[r2SCAN+rVV10] triclinic C5H15Cl2NPW (space group P-1, No. 2): ⟨V_Bader⟩(N) = 13.2 Å³, ⟨V_Bader⟩(H) = 6.7 Å³, ⟨V_Bader⟩(W) = 16.4 Å³, ⟨V_Bader⟩(C) = 11.3 Å³, ⟨V_Bader⟩(P) = 10.3 Å³, ⟨V_Bader⟩(Cl) = 30.9 Å³
[r2SCAN] hexagonal SnAgY (space group P6_3mc, No. 186): ⟨V_Bader⟩(Y) = 16.9 Å³, ⟨V_Bader⟩(Ag) = 24.2 Å³, ⟨V_Bader⟩(Sn) = 30.2 Å³
[r2SCAN] tetragonal Sn2Cu4MgSc (space group P4/mmm, No. 123): ⟨V_Bader⟩(Sc) = 11.1 Å³, ⟨V_Bader⟩(Mg) = 5.7 Å³, ⟨V_Bader⟩(Cu) = 16.6 Å³, ⟨V_Bader⟩(Sn) = 22.5 Å³
[r2SCAN] tetragonal Pt5FeAs (space group P4/mmm, No. 123): ⟨V_Bader⟩(Fe) = 9.6 Å³, ⟨V_Bader⟩(Pt) = 17.4 Å³, ⟨V_Bader⟩(As) = 13.0 Å³
[r2SCAN] SrRhIrSi2 (space group I-4m2): ⟨V_Bader⟩(Sr) = 16.9 Å³, ⟨V_Bader⟩(Rh) = 19.4 Å³, ⟨V_Bader⟩(Ir) = 23.4 Å³, ⟨V_Bader⟩(Si) = 14.9 Å³
[r2SCAN] hexagonal RhVAs (space group P-62m, No. 189): ⟨V_Bader⟩(V) = 10.8 Å³, ⟨V_Bader⟩(Rh) = 16.6 Å³, ⟨V_Bader⟩(As) = 16.7 Å³
[r2SCAN] orthorhombic Mn4Cr3V (space group Pmmm, No. 47): ⟨V_Bader⟩(V) = 12.2 Å³, ⟨V_Bader⟩(Cr) = 13.7 Å³, ⟨V_Bader⟩(Mn) = 14.6 Å³
[r2SCAN] hexagonal Pb4Pu5 (space group P6_3/mcm, No. 193): ⟨V_Bader⟩(Pu) = 25.4 Å³, ⟨V_Bader⟩(Pb) = 33.7 Å³
[r2SCAN] rhombohedral DyRbO2 (space group R-3m, No. 166): ⟨V_Bader⟩(Rb) = 22.9 Å³, ⟨V_Bader⟩(Dy) = 13.9 Å³, ⟨V_Bader⟩(O) = 15.7 Å³
[r2SCAN+rVV10] triclinic C4H7N8NaO3 (space group P-1, No. 2): ⟨V_Bader⟩(Na) = 8.4 Å³, ⟨V_Bader⟩(C) = 7.3 Å³, ⟨V_Bader⟩(O) = 18.8 Å³, ⟨V_Bader⟩(N) = 13.2 Å³, ⟨V_Bader⟩(H) = 2.2 Å³
[r2SCAN+rVV10] La3OsCl3 (space group P21/m): ⟨V_Bader⟩(La) = 24.0 Å³, ⟨V_Bader⟩(Os) = 33.5 Å³, ⟨V_Bader⟩(Cl) = 33.7 Å³
[r2SCAN] tetragonal Cu3Y2Ca (space group P4/mmm, No. 123): ⟨V_Bader⟩(Ca) = 15.2 Å³, ⟨V_Bader⟩(Y) = 16.6 Å³, ⟨V_Bader⟩(Cu) = 26.4 Å³
[r2SCAN] tetragonal Sn3Cu4MgSr2 (space group P-4m2, No. 115): ⟨V_Bader⟩(Sr) = 19.6 Å³, ⟨V_Bader⟩(Mg) = 8.2 Å³, ⟨V_Bader⟩(Cu) = 21.1 Å³, ⟨V_Bader⟩(Sn) = 28.9 Å³
[r2SCAN+rVV10] monoclinic Pa2CeK2Se6 (space group C2/m, No. 12): ⟨V_Bader⟩(K) = 22.3 Å³, ⟨V_Bader⟩(Ce) = 21.6 Å³, ⟨V_Bader⟩(Pa) = 22.3 Å³, ⟨V_Bader⟩(Se) = 40.2 Å³
[r2SCAN+rVV10] BaCuSn2Se4 (space group Cmcm): ⟨V_Bader⟩(Ba) = 27.4 Å³, ⟨V_Bader⟩(Cu) = 14.3 Å³, ⟨V_Bader⟩(Sn) = 21.5 Å³, ⟨V_Bader⟩(Se) = 31.1 Å³
[r2SCAN+rVV10] monoclinic C3H3NOS2 (space group P2_1/c, No. 14): ⟨V_Bader⟩(C) = 7.9 Å³, ⟨V_Bader⟩(H) = 4.6 Å³, ⟨V_Bader⟩(O) = 17.7 Å³, ⟨V_Bader⟩(N) = 13.8 Å³, ⟨V_Bader⟩(S) = 28.4 Å³
[r2SCAN] hexagonal GaInHf4P2 (space group P-6m2, No. 187): ⟨V_Bader⟩(Hf) = 15.4 Å³, ⟨V_Bader⟩(In) = 29.0 Å³, ⟨V_Bader⟩(Ga) = 24.4 Å³, ⟨V_Bader⟩(P) = 21.6 Å³
[r2SCAN+rVV10] rhombohedral ZnSrPBr (space group R-3m, No. 166): ⟨V_Bader⟩(Sr) = 18.4 Å³, ⟨V_Bader⟩(Zn) = 14.8 Å³, ⟨V_Bader⟩(P) = 28.5 Å³, ⟨V_Bader⟩(Br) = 40.2 Å³
[r2SCAN] Mg3Ir (space group P63/mmc): ⟨V_Bader⟩(Mg) = 7.0 Å³, ⟨V_Bader⟩(Ir) = 52.7 Å³
[r2SCAN+rVV10] monoclinic U2PaK2Se6 (space group C2/m, No. 12): ⟨V_Bader⟩(K) = 22.2 Å³, ⟨V_Bader⟩(Pa) = 21.8 Å³, ⟨V_Bader⟩(U) = 22.4 Å³, ⟨V_Bader⟩(Se) = 39.4 Å³
[r2SCAN] tetragonal GaZnCa2 (space group P4/mmm, No. 123): ⟨V_Bader⟩(Ca) = 15.1 Å³, ⟨V_Bader⟩(Zn) = 32.4 Å³, ⟨V_Bader⟩(Ga) = 34.8 Å³
[r2SCAN] orthorhombic ReTb3B7 (space group Cmcm, No. 63): ⟨V_Bader⟩(Tb) = 15.2 Å³, ⟨V_Bader⟩(Re) = 14.8 Å³, ⟨V_Bader⟩(B) = 10.2 Å³
[r2SCAN] trigonal Pd12Ca2P7 (space group P-3, No. 147): ⟨V_Bader⟩(Ca) = 12.8 Å³, ⟨V_Bader⟩(Pd) = 16.1 Å³, ⟨V_Bader⟩(P) = 15.5 Å³
[r2SCAN] Y12MgNi6 (space group Im-3): ⟨V_Bader⟩(Y) = 21.3 Å³, ⟨V_Bader⟩(Mg) = 40.2 Å³, ⟨V_Bader⟩(Ni) = 26.3 Å³